HSEsol run on PdZn15Sn16Sb32 in P-4, No. 81 finished: ρ_calc = 5.81 g/cc, energy above the convex hull of competing phases = 24 meV atom⁻¹
G0W0 with spin-orbit coupling run on ZnBeTe2 in P-4m2 finished: computed band gap = 2.7 eV
r2SCAN run on ErWN2 in Pnma, No. 62 (remark: 4f levels left out) finished: computed band gap = 0.0 eV
revTPSS run on FeIr5 in Cmmm, No. 65 finished: ρ_calc = 20.69 g/cc, density of states at the Fermi level = 0.82 per eV per atom
r2SCAN run on MnGa2Se4 in I-4, No. 82, (110)-oriented surface (remark: may be polar) finished: specific surface energy = 0.6 J/m²
r2SCAN run on La3TeS2 in P-3m1, No. 164 finished: K0 = 73 GPa
r2SCAN run on Sc8CoCu2 in C2/m, No. 12 finished: volume per atom = 20 Å³ per atom
r2SCAN run on La2PdGa7 in P4mm, No. 99, (112)-oriented surface (remark: on the PdGa side of (112), S next to La, H to La and Pd) finished: energy barrier for H2S dissociation from the molecularly adsorbed state (r²SCAN) = 0.07 eV, TS energy for H2S bond scission calculated with the r2SCAN meta-GGA = -0.558 eV
r2SCAN+U run on GaVO4 in Cmcm, No. 63 finished: volume per atom = 11 Å³ per atom
r2SCAN run on MnCo2Ni8 in C2/m, No. 12 (remark: 69% if the elements aren't told apart) finished: proportion of the equilibrium particle surface occupied by the dominant facet type = 35 %
HSE06 run on PrOBr in P4/nmm, No. 129 (remark: 4f levels left out) finished: computed minimum direct band gap = 5.52 eV
r2SCAN+D4 run on Zr5As2Te4 in C2/m, No. 12 finished: K0 = 77 GPa
r2SCAN run on Zn2VN3 in Cmc21, No. 36, (100)-oriented surface finished: specific surface energy = 1.1 J/m²
HSE06 run on BaMg(BO3)F in P-6, No. 174 finished: computed band gap = 6.0 eV
r2SCAN run on Li2BaGeTe4 in I-42m, No. 121 finished: ρ_calc = 4.70 g/cc, energy above the convex hull of competing phases = -9 meV atom⁻¹, atomization energy per atom = 3.30 eV per atom
r2SCAN run on Sc5SbS4 in Immm, No. 71 finished: elongation of the equilibrium crystal shape = 1.01, flatness of the Wulff construction = 1.05, proportion of the equilibrium particle surface occupied by the dominant facet type = 60 %, surface energy weighted by Wulff facet area fractions = 0.524 J/m², E_form (5 nm NP) = -1.754 eV per atom, Wulff shape sphericity Ψ = 0.83
r2SCAN run on Y4TiN5 in I4/mmm, No. 139 finished: magnetization M = 0.0 μ_B/atom
r2SCAN run on Fe15GaGe4 in P4/mmm, (101) surface finished: specific surface energy = 2.2 J/m²
r2SCAN run on Bi11GaF36 in C2, No. 5, (001)-oriented surface finished: specific surface energy = 0.4 J/m²
r2SCAN run on MnCo4Ga5 in P4/mmm, No. 123 finished: computed band gap = 0.0 eV
r2SCAN run on NbSe4 in P4/mcc finished: ρ_calc = 5.95 g/cc, energy above the convex hull of competing phases = 49 meV atom⁻¹, atomization energy per atom = 3.91 eV per atom, density of states at the Fermi level = 0.23 per eV per atom
band alignment in G0W0 (on r2SCAN's bands) run on Ba2Ta2O7 in Cmcm, No. 63, (010)-oriented surface finished: G₀W₀ ionization energy (IE) of the lowest-energy facet = 8.49 eV, G0W0 electron affinity of the most stable surface = 3.56 eV
the study of doping limits (r2SCAN+rVV10, against HSE06's band edges) run on SrCaMgP2 in Cmc21 finished: n-type pinning energy below the CBM = -0.43 eV, p-type pinning level E_pin − E_VBM = 0.05 eV
G0W0 with the Bethe-Salpeter equation (from r2SCAN) run on Ba6ZrO8 in Fm-3m, No. 225 finished: computed G0W0+BSE optical gap = 3.98 eV, lowest direct exciton energy (G0W0+BSE) = 3.98 eV, computed electron–hole binding energy counted in the optical gap E_opt = 0.44 eV